DFT results

trigonal Hf2SSeTe2 (P3m1) by rVV10 -> density of states within about 0.2 eV of the Fermi level 0.198 states/eV per atom, shear modulus (Hill average) 19.63 GPa, Young's modulus (Hill average) 48.93 GPa, elastic constant C11 90.69 GPa, elastic constant C12 19.85 GPa, elastic constant C13 13.24 GPa